{"compound": "InAlZn2La2", "space_group": "Cm", "method": "WC", "remark": "doubtful: it includes the strain energy of another functional's geometry", "energy relative to the composition-weighted average of LaZnAl and LaZnIn in their C2/m forms [meV atom⁻¹]": 4.159}